First-principles data

Ge5Si (P3m1), +2.25% biaxial strain in the (11-20) plane, other dimensions held | DFT (PBE) | mean distance to the nearest neighbour: 2.493 Å | shortest distance from Si to its first shell of neighbours: 2.474 Å | longest distance from Si to its first shell of neighbours: 2.509 Å